compound  system  theory  remark  stable charge state at the VBM of amorphous In₃GaZn₂O₈ [e]  stable charge state at the CBM of amorphous In₃GaZn₂O₈ [e]
In_Hf near the a-HfO₂/a-In₃GaZn₂O₈ interface  2.1 Å into the amorphous HfO2 from interface 2, at a site bonded to 7 O  HSE06  one site in one model; shallow levels aren't counted  1  -1